DFT results

BiLa₄AsSe₂ (P2/m) by r2SCAN+SOC -> density of states within about 0.4 eV of the Fermi level 0.444 states/eV per atom
NiHf₄Ge (I422), neutral germanium-on-nickel antisite defect, 24-atom cell, μ_i = μ_i(pure element) by SCAN+rVV10 (remark: doubtful: it includes the strain energy of another functional's geometry) -> formation energy -1.43 eV
V4Cr (R-3m) by r2SCAN+rVV10 -> density of states within about 0.4 eV of the Fermi level 1.259 states/eV per atom
NaMgLaWO6 (C2/m), Pb substituting for Na, 1 in 4 by optPBE-vdW (remark: doubtful: the moment doesn't fit the electron count, so bands are partly filled on this k-mesh) -> net spin moment of the cell 0.782 μB, largest spin moment on one atom 0.210 μB
Hf4PtPd (P4/mmm), Al substituting for Pt, 1 in 4 by DFT (PBEsol) -> density of states within about 0.4 eV of the Fermi level 0.640 states/eV per atom
spinel nickel germanate, substitutional palladium impurity at the nickel site, sublattice concentration 1/8 by r2SCAN+rVV10 -> largest spin moment on one atom 1.681 μB
NbZr₃O (Pm3̄m), substitutional carbon impurity at the oxygen site, sublattice concentration 1/8 by r2SCAN+SOC -> density of states within about 0.4 eV of the Fermi level 0.684 states/eV per atom
WMo2Se4Te2, As substituting for Se (site 2 of 4) in a sheet, 1 in 12 by MS0 (remark: doubtful) -> work function 5.59 eV
ZnHf₃P (Cmcm) by PET-OMAD-S (machine-learned potential) -> formation energy -0.61 eV per atom
CrMo₃ (P4/mmm), (110) surface plane, 4.3 Å thick film by HSE06 hybrid DFT -> calculated band gap 0.00 eV
4H-AgI (P63mc), sheet, 2 layers by HSE06+D3 -> cleavage energy 0.18 J/m²
Hf₃S₃Se₂Te (P3m1), substitutional antimony impurity at the tellurium site, sublattice concentration 1/4 by vdW-DF-cx -> density of states within about 0.4 eV of the Fermi level 0.184 states/eV per atom
Sn₂BeMgAs₄ (I4̄) by DFT (PBEsol) -> bulk modulus 59 GPa
Cu2Bi2HfO4SeS (Cmcm) by DFT (PBEsol) -> formation energy -1.45 eV per atom
GaZn₂CaSi (I4̄m2), substitutional lead impurity at the gallium site, sublattice concentration 1/5 by N12 (remark: doubtful: it includes the strain energy of another functional's geometry) -> substitution energy 1.34 eV
rutile iridium dioxide by vdW-DF3-opt2 -> density of states within about 0.4 eV of the Fermi level 0.482 states/eV per atom
ordered CaPdSn₀.₅Ge₁.₅ (Cm) by PET-MAD-S 1.6 (machine-learned potential) -> formation energy -0.62 eV per atom
Bi₂Rh₂Y (Pmmn), (010) surface plane, 9.5 Å thick film by PET-MAD-S 1.6 (machine-learned potential) -> surface energy 0.72 J/m²
MgLaCu2Ga2 (C2/m), neutral He interstitial, 24-atom cell, from the pure elements by r2SCAN meta-GGA -> formation energy 1.16 eV
AlZnTi₃ (Cmcm), (001) surface plane, 7.8 Å thick film by DFT-LDA -> density of states within about 0.2 eV of the Fermi level 1.327 states/eV per atom
ScOI (scandium oxyiodide) (C2/m) by PET-OMat-S+D3(BJ) (machine-learned potential) -> volume 22.0 Å³ per atom
Hf₅C₄N (I4/m), (001) surface plane, 6.9 Å thick film by r2SCAN meta-GGA -> mean distance to the nearest neighbour 2.257 Å, distance between the film's outermost nuclei 4.625 Å, shortest distance between two atoms 2.205 Å
Pt₃RuY₄ (P4/mmm), (110) surface plane, 4.8 Å thick film by HSE06 hybrid DFT -> calculated band gap 0.00 eV
Rh₅Mg₄Ge (P4/mmm), (110) surface plane, 6.5 Å thick film by HSE06 hybrid DFT -> work function 4.34 eV
Ga₅Co₂La (Immm), (010) surface plane, 6.8 Å thick film by r2SCAN meta-GGA -> density of states within about 0.2 eV of the Fermi level 0.411 states/eV per atom
NbTaCuSb₃ (I2₁2₁2₁) by WC (remark: doubtful: it includes the strain energy of another functional's geometry) -> formation energy -0.09 eV per atom
Cu₄PtNiCo (C2/c) by PBEsol+DMFT -> largest lasting moment of a d shell in the paramagnet 1.443 μB, largest instantaneous moment of a d shell 1.781 μB, mass enhancement of the quasiparticles 4.465
BiGa₂SbO₈ (Cmmm), neutral bismuth vacancy, 48-atom cell, μ_i = μ_i(pure element) by r2SCAN+D4 -> formation energy 11.44 eV
Au₄LaBa (P6/mmm), (112̄0) surface plane, 4.8 Å thick film by SOGGA -> work function 3.94 eV
ordered Ga₀.₃₇₅Al₀.₆₂₅P₀.₆₂₅Sb₀.₃₇₅ (Pmm2) by N12-SX -> calculated widest gap near the Fermi level 1.407 eV, calculated gap between filled and empty levels 1.407 eV
PrBa₂SbO₆ (R3̄), neutral praseodymium vacancy, 40 atoms/cell by DFT (PBEsol) -> mean outward shift of the defect site's first shell of neighbours 0.048 Å, largest shift of a host atom 0.282 Å
Ca3Cu3AsPSb (P-62c) by N12 (remark: doubtful: it includes the strain energy of another functional's geometry) -> formation energy -0.65 eV per atom